Simulation summary

- α-cristobalite SiO2(101) with 4.9 single silanols per nm², reaction Co(CO)3(NO) → Co(CO)2(NO)* + CO (neutral ligand's displacement), 1.63 nm² cell: ωB97M-V//r²SCAN+rVV10 (remark: not checked against measurements; its electronic state is in doubt) adsorption energy before reaction (negative if bound) -0.51 eV, reaction energy (from the separated reactants to the separated products) 0.35 eV, reaction energy (from the separated reactants to the adsorbed products, before desorption) 0.18 eV, desorption energy of the gaseous product 0.17 eV
- H-saturated Ge(100)-(2×1) dimer surface, one H per dimer atom, reaction Ge-H* + BCl3 → Ge-Cl* + BHCl2 (ligand's swap with surface hydrogen), surface supercell of 1.28 nm²: rev-vdW-DF2//r²SCAN+rVV10 (remark: not checked against measurements) adsorption energy before reaction (negative if bound) -0.29 eV, reaction energy (from the separated reactants to the separated products) -0.11 eV, reaction energy (from the separated reactants to the adsorbed products, before desorption) -0.35 eV, desorption energy of the gaseous product 0.24 eV
- otherwise clean GaAs(111)A-2×2, reaction AsH2C(CH3)3(g) + CH3* → AsHC(CH3)3* + CH4(g) (exchange with a surface group; the molecule's H atom bonds to the surface group's C atom, and the rest of the molecule stays on the surface) at a surface Ga atom, As-H at a neighbouring site, 1.66 nm² periodic surface cell: ωB97M-V//r²SCAN+rVV10 (remark: not checked against measurements) adsorption energy before reaction (negative if bound) -0.93 eV, reaction energy (from the separated reactants to the separated products) -1.01 eV, reaction energy (from the separated reactants to the adsorbed products, before desorption) -1.22 eV, desorption energy of the gaseous product 0.22 eV
- Si(100)-(2×1) surface with every surface dimer terminated by one H per atom, etch step I(g) → I (on its neighbour Si and a further Si), with the surface's Si-Si parted (the first reaction of I• near the Si-Si back bond of (*Si)2(*SiH)SiI), cell area 1.18 nm²: HSE06-D3(BJ)//r²SCAN+rVV10 (remark: not checked against measurements; the gas has taken charge in one state, which semilocal DFT tends to put too low; without the halogen atom's spin-orbit coupling) adsorption energy before reaction (negative if bound) -0.53 eV
- MgCl2(10-14), ligand transfer Cl* + Si(CH3)3(NMe2) → NMe2* + SiCl(CH3)3, which hands NMe2 to a top Mg atom (originally bonded to 5 Cl), 1.56 nm² cell: ωB97M-V//r²SCAN+rVV10 (remark: not checked against measurements) adsorption energy before reaction (negative if bound) -1.18 eV, reaction energy (from the separated reactants to the separated products) 0.42 eV, reaction energy (from the separated reactants to the adsorbed products, before desorption) 1.04 eV
- LiF surface with (100) orientation, ligand transfer F* + SiBr4 → Br* + SiFBr3, which hands Br to a top Li atom (originally bonded to 5 F), cell area 1.18 nm²: ωB97M-V//r²SCAN+rVV10 (remark: not checked against measurements) adsorption energy before reaction (negative if bound) -0.45 eV, reaction energy (from the separated reactants to the separated products) -0.26 eV, reaction energy (from the separated reactants to the adsorbed products, before desorption) -0.75 eV, desorption energy of the gaseous product 0.50 eV
- bare anatase TiO<sub>2</sub>(101), reaction Sn(NMe2)4 → Sn(NMe2)3* + NMe2* (dissociative adsorption), simulation cell of area 1.16 nm²: r²SCAN+rVV10 (remark: not checked against measurements) adsorption energy before reaction (negative if bound) -2.58 eV, reaction energy (from the separated reactants to the product) -2.48 eV, reaction energy (from the separated reactants to the product, at the best site found) -2.91 eV
- glassy HfF<sub>4</sub>, ligand transfer F* + Ga(CH3)3 → CH3* + GaF(CH3)2, which hands CH3 to a top Hf atom (originally bonded to 6 F), cell area 1.39 nm²: ωB97M-V//r²SCAN+rVV10 (remark: not checked against measurements; one site of one small amorphous model) adsorption energy before reaction (negative if bound) -0.90 eV, reaction energy (from the separated reactants to the separated products) 0.98 eV, reaction energy (from the separated reactants to the adsorbed products, before desorption) -0.93 eV, desorption energy of the gaseous product 1.91 eV
- GaN(0001) surface with OH on three out of every four top Ga atoms and H<sub>2</sub>O on the fourth, reaction O-H* + AlMe3 → O-AlMe2* + CH4 (first ligand exchange), surface supercell of 1.05 nm²: HSE06-D3(BJ)//r²SCAN+rVV10 (remark: not checked against measurements; other bonds change too; the polar slab has an unscreened field) adsorption energy before reaction (negative if bound) -1.40 eV
- bare m-WO<sub>3</sub>(001) surface, etch step CHF3(g) → CHF2 (on 1 O) + F (on 1 W) (CHF3 breaking its C-F bond), cell area 1.08 nm²: rev-vdW-DF2//r²SCAN+rVV10 (remark: not checked against measurements) adsorption energy before reaction (negative if bound) -0.38 eV, reaction energy (from the separated reactants to the product) -0.34 eV, energy of the same dissociation (from the separated reactants to its lowest product found, which may be bonded otherwise than in the equation) -0.46 eV
- clean In-adatom InN(000-1)-(2×2) surface, reaction N2H4(g) → N2H3* + H* (dissociative adsorption; N2H3 goes to the In adatom and H to the N rest atom) at an adatom and the nearest rest atom (bare In and bare N), surface supercell of 1.30 nm²: r²SCAN+rVV10 (remark: not checked against measurements) adsorption energy before reaction (negative if bound) -1.52 eV, reaction energy (from the separated reactants to the product) -2.50 eV
- clean (111) surface of Ni, reaction H2O → OH* + H* (dissociative adsorption), surface supercell of 0.83 nm²: r²SCAN+rVV10 (remark: not checked against measurements) adsorption energy before reaction (negative if bound) -0.59 eV, reaction energy (from the separated reactants to the product) -1.24 eV
- hydroxylated monoclinic HfO2(-111), with 2.3 terminal OH and 2.3 bridging OH per nm², reaction O-Si(OEt)3* + H2O → O-Si(OH)(OEt)2* + EtOH (co-reactant's ligand exchange; following O-H* + Si(OEt)4 → O-Si(OEt)3* + EtOH; the grafted Si is bonded to two O of the surface), 1.31 nm² cell: RPBE//r²SCAN+rVV10 (remark: not checked against measurements) adsorption energy before reaction (negative if bound) -0.62 eV, reaction energy (from the separated reactants to the separated products, at the best site found) -0.23 eV
- F-terminated bixbyite In<sub>2</sub>O<sub>3</sub>(111) (3.4 F nm⁻²), ligand transfer F* + HCOOH → HCOO* + HF, which hands HCOO to a top In atom (originally bonded to 3 O and 3 F), cell area 1.78 nm²: HSE06-D3(BJ)//r²SCAN+rVV10 (remark: not checked against measurements; the reagent may bind far more strongly at the surface's O) adsorption energy before reaction (negative if bound) -1.00 eV
- β-ZrF<sub>4</sub>(-111) slab, ligand transfer F* + Ga(NMe2)3 → NMe2* + GaF(NMe2)2, which hands NMe2 to a top Zr atom (originally bonded to 6 F), cell area 1.80 nm²: RPBE//r²SCAN+rVV10 (remark: not checked against measurements) adsorption energy before reaction (negative if bound) 0.15 eV, reaction energy (from the separated reactants to the separated products) 0.22 eV, reaction energy (from the separated reactants to the adsorbed products, before desorption) 0.74 eV, desorption energy of the gaseous product -0.52 eV
- F-terminated Si<sub>0.5</sub>Ge<sub>0.5</sub>(100)-(2×1) surface with one F per dimer atom, etch step F2(g) → F (on a further Ge) + F (on its neighbour Ge and a further Ge), with the surface's Ge-Ge parted (the first reaction of F2 near the Si-Ge back bond of (*Ge)2SiF2; once the site has reacted with 1 F2), near the site: one Ge atom starts bonded to Si at 2.37, Ge at 2.43, Ge at 2.44, Ge at 2.44 Å, 1.22 nm² cell: RPBE//r²SCAN+rVV10 (remark: not checked against measurements; one random arrangement of the alloy) adsorption energy before reaction (negative if bound) 0.19 eV, reaction energy (from the separated reactants to the product) -3.79 eV
- bare IrO2(110), etch step SF6(g) → 3 F (each on 1 Ir) + SF3 (on 1 O) (SF6 breaking its S-F bond), 1.20 nm² cell: rev-vdW-DF2//r²SCAN+rVV10 (remark: not checked against measurements) adsorption energy before reaction (negative if bound) -0.39 eV
- bare Cu2O(111), reaction ZnEt2 → ZnEt* + Et* (dissociative adsorption), simulation cell of area 1.24 nm²: HSE06-D3(BJ)//r²SCAN+rVV10 (remark: not checked against measurements; includes a rearrangement of the surface; the reference surface relaxed to a lower form) adsorption energy before reaction (negative if bound) -2.03 eV
- otherwise H-covered 4H-SiC(11-20), reaction Si2H6(g) → SiH3* + SiH3* (dissociative adsorption; SiH3 goes to the Si atom and SiH3 to the C atom) at two bonded surface atoms (bare Si and bare C), 1.07 nm² cell: r²SCAN+rVV10 (remark: not checked against measurements) adsorption energy before reaction (negative if bound) -0.63 eV, reaction energy (from the separated reactants to the product) -2.43 eV
- hydroxylated wurtzite ZnO(0001), with 5.6 bridging OH per nm², reaction OH* + NH3 → NH2* + H2O (surface group's replacement), 1.08 nm² cell: RPBE//r²SCAN+rVV10 (remark: not checked against measurements; the polar slab has an unscreened field) adsorption energy before reaction (negative if bound) -0.70 eV
- clean (0001) surface of Re, reaction H2 → H* + H* (dissociative adsorption), surface supercell of 1.05 nm²: r²SCAN+rVV10 (remark: not checked against measurements) adsorption energy before reaction (negative if bound) -0.59 eV, reaction energy (from the separated reactants to the product) -1.71 eV
- alpha-AlF<sub>3</sub> (01-12), 6-fold coordinated site, ligand transfer F* + Ga(CH3)3 → CH3* + GaF(CH3)2, which hands CH3 to a top Al atom (originally bonded to 6 F), cell area 1.92 nm²: r²SCAN+rVV10 (remark: not checked against measurements) adsorption energy before reaction (negative if bound) -1.49 eV, reaction energy (from the separated reactants to the separated products) 0.75 eV, reaction energy (from the separated reactants to the adsorbed products, before desorption) -1.60 eV, desorption energy of the gaseous product 2.35 eV
- a-Si<sub>2</sub>N<sub>2</sub>O with coverages of 1.7 nm⁻² for NH<sub>2</sub>, 3.4 nm⁻² for OH and 3.4 nm⁻² for NH, etch step (*NH)2(*O)SiF + HF(g) → (*NH)2SiF2 + *OH (HF breaking the Si-O back bond, with a neighbouring group of the surface as the proton's relay), Si site with initial bond lengths Si–F 1.59 Å, Si–O 1.64 Å, Si–N 1.69 and 1.71 Å, 1.64 Å bond cleaved, 1.18 nm² cell: r²SCAN+rVV10 (remark: not checked against measurements; one patch of a glass that a learned potential made; one site of one small amorphous model; the surface is metastable, as it has a lower form) adsorption energy before reaction (negative if bound) -0.99 eV, reaction energy (from the separated reactants to the product, at the best site found) -0.85 eV
- hydroxyl-covered β-Ga<sub>2</sub>O<sub>3</sub>(010) surface bearing 5.8 terminal and 5.8 bridging OH groups nm⁻², reaction O-H* + ZrCp(NMe2)3 → O-Zr(C5H5)(NMe2)2* + HNMe2 (first ligand exchange), surface supercell of 1.37 nm²: rev-vdW-DF2//r²SCAN+rVV10 (remark: not checked against measurements) adsorption energy before reaction (negative if bound) -1.10 eV, reaction energy (from the separated reactants to the separated products) -1.28 eV, reaction energy (from the separated reactants to the separated products, at the best site found) -1.57 eV, reaction energy (from the separated reactants to the adsorbed products, before desorption) -1.46 eV, desorption energy of the gaseous product 0.18 eV